Simulation summary

| Formula | Symmetry | System | Functional | Atomic volume [Å³ per atom] |
|---|---|---|---|---|
| cubic ordered CsI0.75Br0.25 | Im-3m, no. 229 | pressurized to 6 GPa | DFT-PBE | 36.9 |
| Al4C2Ge | R3m | at 6 GPa | DFT-PBE | 13.8 |